At the DFT (PBE) level, WYbO$_4$ [I4$_1$/amd] shows a magnetization M of 0.00 μ_B/atom.